First-principles data

| crystal | symmetry | system | functional | remark | ⁶⁹Ga A-tensor eigenvalue of least magnitude [MHz] | ⁶⁹Ga A-tensor eigenvalue of intermediate magnitude [MHz] | gallium-69 hyperfine parameter along the principal axis of strongest coupling [MHz] |
|---|---|---|---|---|---|---|---|
| wurtzite GaN | P63mc | Mn on Ga's site next to O on N's site, charge 0, spin 5/2, about Cs symmetry, nucleus: Ga with 4 N at 1.92 to 1.96 Å, 3.17 Å from the atom with the most spin, mean of 2 alike | HSE | the isotropic part lacks core polarization | 6.52 | 7.25 | 8.81 |